Simulation summary

Crystal, Symmetry, System, Method, Remark, Result, measured
CuPtF6, P-1, -, r2SCAN+U, the magnetic order is undecided, largest atomic moment 0.81 μB; magnetisation 0.12 T; lead of parallel spins over the best other order 0.0 meV per magnetic atom, -
BeAl2SiN4, Pmn21, -, hybrid DFT (HSE06), -, calculated least direct gap 6.52 eV; density 3.27 g/cm³; energy above competing phases 26 meV/atom, -
Zn2GeS4, Pmn21, (010) surface, DFT (r2SCAN), -, surface energy 0.47 J/m², -
RhPdAs, P4/nmm, -, DFT (r2SCAN), -, net moment 0.00 μB per atom, -
MgGeP2 (magnesium germanium phosphide), I-42d, -, hybrid DFT (HSE06), -, calculated least direct gap 2.07 eV; calculated band gap with spin-orbit coupling 2.07 eV, "MgGeP2 (sphalerite, F-43m): band gap = 2.0 eV"
C15 ScIr2, Fd-3m, -, DFT (r2SCAN), -, shear modulus 107 GPa; Young's modulus 279 GPa, -
Tutton's salt Tl2Fe(SO4)2·6H2O, -, -, r2SCAN+U, -, shear modulus 9 GPa; Young's modulus 24 GPa, -
TiSn2O6, P4_2/mnm, "gap: G0W0, wavelength: 589, thickness: 500", "an independent-particle absorption spectrum (r2SCAN, shifted to G0W0's gap)", -, calculated height of the onset of absorption above the band gap 0.87 eV; refractive index at 589 nm 2.09; birefringence at 589 nm 0.119, -
AlSiP, R3m, -, "diffusion Monte Carlo on cohesion (with LDA's fixed nodes, against r2SCAN)", -, correction by diffusion Monte Carlo to the cohesive energy -0.01 eV per atom, -
Pt5SnSi, P4/mmm, -, r2SCAN+rVV10, -, bulk modulus 234 GPa, -
MnFe4Ga, P-1, -, DFT (r2SCAN), -, volume 12.5 Å³ per atom, -
cubic calcium sulfoaluminate, -, -, DFT (r2SCAN), -, shear modulus 28 GPa; Young's modulus 77 GPa, -
Mn3Si2Se6, P-31c, transition: Curie, HSE06 fit to orders, -, mean-field Curie temperature by the fit to orders in HSE06 151 K; Curie-Weiss temperature by the fit to orders in HSE06 -219 K, -
HfV2O6, Pbcn, -, hybrid DFT (HSE06), -, volume 10.2 Å³ per atom, -
foordite (tin niobate), -, (100) slab, DFT (r2SCAN), -, surface energy 0.43 J/m², -
PdCrTe4, P2/m, -, r2SCAN+rVV10, -, net moment 0.00 μB per atom, -
BaBe2(PO4)2, P-3m1, -, AFQMC on cohesion (with the RPA's size correction), -, cohesive energy by AFQMC 5.86 eV per atom; share of the cohesive energy that comes from correlation 31 %, -
RbMgBr3, P63/mmc, -, r2SCAN+rVV10, -, density 3.82 g/cm³; energy above competing phases -16 meV/atom; cohesive energy 3.27 eV/atom, -
RhAs2 (rhodium diarsenide), P2_1/c, -, DFT (r2SCAN), -, energy given off on taking up O2 3.45 eV per molecule; mass that the first step takes up as O2 15.8 %, -
Cu3Hf3S8, R-3m, -, r2SCAN+rVV10, -, volume 19.2 Å³ per atom, -
Cd3Te2S, Imm2, -, r2SCAN+rVV10, -, volume 31.1 Å³ per atom, -
okayamalite (Ca2SiB2O7), -, -, the RPA on formation and cohesion (on r2SCAN's orbitals), -, cohesive energy by the RPA 6.12 eV per atom; formation energy by the RPA -3.12 eV per atom, -
BaGdCuO2(BO3), P4bm, (113) slab, DFT (r2SCAN), may be polar, surface energy 1.11 J/m², -
Tl2Ni(H2P2O7)2·2H2O, P-1, -, r2SCAN+U+rVV10, -, calculated band gap 4.84 eV, -